Simulation summary

formula  space group  case  functional  remark  ΔE_f [eV]  lab value
CoNiSi4  Pmmn  neutral Co-on-Ni antisite, 24-atom cell, from the pure elements  PET-OMat-S (machine-learned potential)  -  -0.2  -
bct elemental tin  I4/mmm, no. 139  neutral vacancy (V_Sn), 32-site supercell, all Δμ = 0 relative to the elemental phases  r2SCAN meta-GGA  doubtful: it includes the strain energy of another functional's geometry  -0.1  Sn (I41/amd): vacancy formation energy 0.51 eV (single-vacancy assignment uncertain)